* Ti2Cr [Cmcm], at 8 GPa: DFT (r2SCAN) first-shell Ti bond distance (max.) 3.024 Å, volume change -5.143 %
* PdNiVTi5 [Pmm2], +1.5% biaxial strain in the (100) plane: DFT (r2SCAN) first-shell Ti bond distance (max.) 3.082 Å, out-of-plane strain normal to (100) -1.267 %
* TiSnS3Se [Pm], at 8 GPa: rVV10 first-shell Ti bond distance (max.) 2.586 Å, volume change -13.21 %
* TiSi2-type TiGe2, +1% biaxial strain in the (100) plane: DFT (r2SCAN) first-shell Ti bond distance (max.) 2.908 Å, out-of-plane strain normal to (100) -0.452 %
* Ti3Zr3Te4 [Amm2], +1% uniaxial strain along [100]: r²SCAN+D3(BJ) first-shell Ti bond distance (max.) 3.626 Å, mean strain normal to the load axis -0.167 %
* TiHfTe4 [P2/m], at 1.5 GPa: r²SCAN+D3(BJ) first-shell Ti bond distance (max.) 2.784 Å, volume change -4.467 %
* B19 AuTi: DFT (r2SCAN) first-shell Ti bond distance (max.) 2.961 Å
* MnTi3 [Immm], at 3 GPa: DFT (r2SCAN) first-shell Ti bond distance (max.) 3.028 Å, volume change -1.991 %
* VTi2Si3 [Amm2], at 12 GPa: DFT (r2SCAN) first-shell Ti bond distance (max.) 2.819 Å, volume change -6.496 %
* WMoTi4C4 [Pm], -1.5% biaxial strain in the (001) plane: DFT (r2SCAN) first-shell Ti bond distance (max.) 2.172 Å, out-of-plane strain normal to (001) 0.864 %
* Ti4N3 [Cmmm], -2.25% uniaxial strain along [010]: DFT (r2SCAN) first-shell Ti bond distance (max.) 2.130 Å, mean strain normal to the load axis 0.770 %
* TiLa2MgO6 [C2/m], +2.4% uniaxial strain along [001]: DFT (r2SCAN) first-shell Ti bond distance (max.) 1.966 Å, mean strain normal to the load axis -0.649 %
* Sc3Zr2TiCo6 [Cmmm], +2.4% biaxial strain in the (001) plane: DFT (r2SCAN) (remark: doubtful) first-shell Ti bond distance (max.) 2.707 Å